amorphous SiO2 with 4.1 OH per nm², reaction O-H* + O-Al(acac)2* → (O)2Al(acac)* + Hacac (later ligand exchange; following O-H* + Al(acac)3 → O-Al(acac)2* + Hacac; the grafted Al is bonded to one O of the surface), 1.45 nm² cell by r²SCAN+rVV10 (remark: one patch of a glass that a learned potential made) -> net Hirshfeld charge on the reacting Al centre at the saddle point 0.52 e